{"compound": "K2ThGeSeS3", "space_group": "Pm", "method": "LAK", "effective mass of electrons [m₀]": 0.89}
{"compound": "KNa2VSe4", "space_group": "I-42m", "method": "HSE", "effective mass of electrons [m₀]": 1.08}
{"compound": "Li2TaBiO6", "space_group": "R3", "method": "r²SCAN", "effective mass of electrons [m₀]": 0.69}
{"compound": "RbZnSb", "space_group": "P63/mmc", "method": "LDA", "remark": "doubtful: the gap is so narrow that the bands may be inverted", "effective mass of electrons [m₀]": 0.02}
{"compound": "Cs2ZnGeCl6", "space_group": "Fm-3m", "method": "r²SCAN", "remark": "doubtful: the cell's symmetry or starting geometry may have kept it from a lower structure", "effective mass of electrons [m₀]": 0.32}
{"compound": "Cs2KCo3Se6", "space_group": "C2/m", "method": "HLE17", "remark": "doubtful", "effective mass of electrons [m₀]": 0.49}
{"compound": "Au2AsPSe8", "space_group": "C2", "method": "r²SCAN", "effective mass of electrons [m₀]": 0.73}
{"compound": "LaY3O8", "space_group": "Cm", "method": "vdW-DF-cx", "effective mass of electrons [m₀]": 0.63}
{"compound": "CuAl5O8", "space_group": "F-43m", "method": "HSE", "effective mass of electrons [m₀]": 0.38}
{"compound": "SnGeSi4", "space_group": "Imm2", "method": "TASK", "effective mass of electrons [m₀]": 0.29}
{"compound": "ScSbTi4O11", "space_group": "Cm", "method": "optPBE-vdW", "remark": "doubtful", "effective mass of electrons [m₀]": 1.52}
{"compound": "Ca3ZnO4", "space_group": "Cmmm", "method": "optB88-vdW", "effective mass of electrons [m₀]": 0.34}